Y2CoGa8 in #123
functional: DFT-PBE
density of states within about 0.4 eV of the Fermi level: 0.359 states/eV per atom

CoCuAl2 in #123, neutral Cu-on-Al antisite defect (CuAl), 32-atom supercell
functional: DFT-r2SCAN
density of states within about 0.4 eV of the Fermi level: 0.339 states/eV per atom
spin polarisation near the Fermi level: -6.67 %
net spin moment of the cell: 5.351 μB
largest spin moment on one atom: 0.850 μB

TaSe2, sheet
functional: revPBE
remark: doubtful
density of states within about 0.4 eV of the Fermi level: 0.638 states/eV per atom

WMoN2 in #156, neutral Mo monovacancy (VMo), +1% biaxial strain in the (0001) plane, 36-atom supercell
functional: optB88-vdW
density of states within about 0.4 eV of the Fermi level: 0.472 states/eV per atom

Sn2GeSi in #156, neutral Ge monovacancy (VGe) (next to 4 Si), 32-atom supercell
functional: DFT-PBEsol
density of states within about 0.4 eV of the Fermi level: 0.235 states/eV per atom

Co3NiSi8 in #65, neutral Si monovacancy (VSi) (next to 2 Co and 2 Ni), 24-atom supercell
functional: DFT-r2SCAN
density of states within about 0.4 eV of the Fermi level: 0.353 states/eV per atom

Ga5PSb4 in #160
functional: TPSS
density of states within about 0.4 eV of the Fermi level: 0.050 states/eV per atom

NbW2CN2 in #8, substitutional Ta on the Nb site (TaNb), 25% Ta-doped
functional: optB88-vdW
density of states within about 0.4 eV of the Fermi level: 0.281 states/eV per atom

Si5C2Ge3 in Cm
functional: DFT-r2SCAN
density of states within about 0.4 eV of the Fermi level: 0.066 states/eV per atom

2H-LaBr2 in P63/mmc
functional: PBE+D3(BJ)
remark: doubtful
density of states within about 0.4 eV of the Fermi level: 0.874 states/eV per atom

Ti2PdZn in #123, substitutional Pt on the Pd site (PtPd), -1% (001) epitaxial strain, dopant fraction 1/8
functional: DFT-PBEsol
density of states within about 0.4 eV of the Fermi level: 1.062 states/eV per atom

InGaPSb in #156
functional: rSCAN
density of states within about 0.4 eV of the Fermi level: 0.145 states/eV per atom

BaCu2As2 in #139, substitutional Co on the Cu site (CoCu), 1 of 10 replaced
functional: DFT-PBEsol
density of states within about 0.4 eV of the Fermi level: 0.471 states/eV per atom

Nb3AsP2 in #8
functional: DFT (LDA)
density of states within about 0.4 eV of the Fermi level: 0.275 states/eV per atom

Li2MnNiO4 in I-4m2, neutral Ni-on-Mn antisite, 32-atom cell
functional: DFT-PBE
density of states within about 0.4 eV of the Fermi level: 0.254 states/eV per atom
spin polarisation near the Fermi level: 15.78 %
largest spin moment on one atom: 3.247 μB

Nb12Al2GaSn in #202
functional: DFT-PBEsol
density of states within about 0.4 eV of the Fermi level: 1.228 states/eV per atom
energy of mixing from Nb6AlGa and Nb6AlSn in the Pm-3 structure: -0.661 meV/atom